Calculated properties

Sn3Si5 in P3m1, P substitutional on Si (site 4 of 5), on 1 of 20 sublattice sites by PET-OMAD-S (machine-learned potential) -> substitution energy -0.13 eV
β-NaS in P63/mmc, Br substitutional on S, on 1 of 16 sublattice sites by MACE-MPA-0 (machine-learned potential) -> substitution energy -0.95 eV
MgCd2ZnS2O2 in Amm2, N substitutional on S (next to 2 Zn), on 1 of 8 sublattice sites by LDA (remark: doubtful: it includes the strain energy of another functional's geometry) -> substitution energy 3.33 eV
GeSi3C4 in P3m1, B substituting for C (site 1 of 4), 1 in 16 by PET-OMat-S (machine-learned potential) -> substitution energy 1.81 eV